Simulation summary

4-layer stack of H-MoTe2 in AbA BcB CbC BcB stacking, sites lettered from the bottom, anions in capitals by optB86b-vdW (remark: not checked against measurements; sensitive to the choice of valence shells) -> interlayer binding energy (per interface) 25.73 meV/Å²